Q: What does r²SCAN+rVV10 give for the reaction Co* + BCl3(g) → [1 B in Co's place, with 1 Cl adsorbed]* + CoCl2(g) at a top Co atom (originally bonded to 5 O) on bare CoO(100) surface (1.42 nm² cell) (remark: not checked against measurements)?
A: The energy of reaction for the conversion is -0.67 eV.

Q: What does harmonic transition-state theory on RPBE//rev-vdW-DF2 give for the reaction AlClI2* → AlI2* + Cl* on Al/Co-terminated CoAl(110) (remark: a bond is so stretched that an adsorbate may be little more than its pieces)?
A: The log10 of the site-normalized backward rate constant in s⁻¹ at unit coverages, 300 °C is 4.6.

Q: What does RPBE ΔSCF on r²SCAN+rVV10 geometries give for a surface Ta atom (bonded to H and 5 N; 0.6 Å below the adsorbate-free surface's top heavy atom; one of 4 alike) beside reacted SiH4 (split into SiH2 (on N and Ta) and 2 × H (on Ta)) on distorted, bare (100) slab of cubic TaN (coverage 0.65 per nm²) (remark: its lab check passed, but had no case like this; the thin slab distorts; the surface is metastable, as it has a lower form; the slab is probably too thin, so it may be 0.4 eV off; other products may be lower)?
A: The Ta 4f7/2 BE shift from the substrate signal is -0.36 eV.

Task: estimate the transition-state theory on r²SCAN+rVV10 result for bis(2,4-dimethylpentadienyl)ruthenium adsorbed on methylated amorphous SiO2 as a model for SiOCH, with 2.8 Si–CH3 nm⁻² and 1.4 OH nm⁻² (1.45 nm² cell) (remark: not checked against measurements; one patch of a glass that a learned potential made; the slab may have a lower form).
Answer: Arrhenius activation energy of molecular desorption at 250 °C 0.80 eV, log10(ν_des / s⁻¹) for desorption of the intact molecule at 250 °C 18.1, log10[k_des,mol (s⁻¹)] at 150 °C 8.6, log10[k_des,mol (s⁻¹)] at 250 °C 10.4, log10[k_des,mol (s⁻¹)] at 350 °C 11.6 and log10[k_des,mol (s⁻¹)] at 450 °C 12.5

Task: estimate the r²SCAN with semicore states result for a Zn atom (bonded to 4 O at 1.96 to 2.05 Å) in amorphous In-Ga-Zn-O (In:Ga:Zn = 5:1:6) (defect-free, quenched sample 3) (remark: such values missed their lab check; a learned potential made the glass).
Answer: C_Q(⁶⁷Zn) 12.8 MHz

Q: What does PBEsol ΔSCF on r²SCAN geometries give for the (Sb_Si + N_Si) complex in diamond cubic elemental silicon (charge 0, atom: Sb with 3 Si at 2.54 to 2.55 Å and 1 N at 3.06 Å, part of the defect) (remark: such values missed their lab check, which had only other elements; one k-point can split like atoms by about 0.3 eV)?
A: The Sb 3d core-level shift with respect to Sb_Si in the +1 charge state is -1.07 eV.

Task: estimate the PBEsol result for rutile TiO2 ((100) film strained 50% of the way to the lattice of RuO2, space group Pnn2, the ideal rutile cell's axes) (remark: not checked against measurements; functionals disagree on how polar it is; the cell is polar, so this may be a frozen ferroelectric's response; undoped rutile TiO2 comes out much too soft).
Answer: ionic dipole moment per unit volume from formal charges 23.3 μC/cm2

Q: What does vdW-DF2 give for H2S adsorbed at the bare (110) facet of IrO2 (coverage 0.83 per nm², reacted: split into SH (on Ir) and H (on O), 1 S-H bond opened) (remark: the same calculation in r2SCAN+rVV10 missed its lab check; the thin slab distorts; other products may be lower)?
A: The E_ads for reactive adsorption from the gas phase (negative if exothermic) is -2.38 eV.

Q: What does HSE06 (partly with r²SCAN force constants) + T-matrix and Boltzmann transport give for carbon vacancies in 4H-carborundum (4H polytype, quasi-cubic (k) C site, charge +2, no free-carrier scattering, 1e20 defects/cm³, averaged over directions) (remark: the same calculation in r2SCAN missed its lab check on dopants that give free carriers; the defect's scattering is probably a little low; from a small supercell, whose images affect the defect strongly; a lower structure may have been missed; this charge state may not be the stable one)?
A: The lattice thermal conductivity reduction at 300 K is 59 % and the additional thermal resistivity at 300 K is 3.1 m K/kW.

Q: What does LAK on r²SCAN geometries give for a Ga atom (bonded to 5 O at 1.82 to 2.29 Å) in amorphous ternary oxide containing indium and gallium in a mole ratio of 1 to 2 (defect-free, quenched sample 1) (remark: such values missed their lab check; a learned potential made the glass)?
A: The ⁷¹Ga quadrupole coupling constant (C_Q) is 14.5 MHz.

Task: estimate the ωB97X-D3(BJ) result for gaseous Ir(C5Me5)(C2H4) (name: (ethylene)(pentamethylcyclopentadienyl)iridium).
Answer: zero-point energy EZP 7.548 eV

Q: What does LAK on r²SCAN geometries give for a Ga atom (bonded to 4 O; 3.24 Å from the defect) at interstitial H (charge +1; as a hydroxyl; nearest metals In at 2.3 Å, Ga at 2.4 Å, In at 2.5 Å, Ga at 2.6 Å and Ga at 2.9 Å) in amorphous InGaZnO4 (remark: such values missed their lab check; a learned potential made the glass)?
A: The ⁷¹Ga quadrupole coupling constant (C_Q) is 15.7 MHz.